AsSn2Te (space group R-3m) | r2SCAN+rVV10 | states at Fermi level with spin-orbit coupling: 0.54 per eV per atom